Compound	Method	Remark	Result
bare cubic TaN(100), distorted	rev-vdW-DF2	a soft, vacancy-free slab, unlike the real crystal	d-band center of surface-layer Ta relative to the Fermi level 0.46 eV
Ta(110) with Zn in a quarter of its top layer	r²SCAN+rVV10	the added element's arrangement is assumed	d-band center of surface-layer Ta relative to the Fermi level 1.06 eV; d-band center of surface-layer Zn relative to the Fermi level -6.97 eV